| crystal | symmetry | case | theory | surface energy γ [J/m²] |
|---|---|---|---|---|
| EuAu₂Ge₂ (100) surface | I4/mmm, tetragonal | 4.4 Å film | DFT-PBEsol | 0.94 |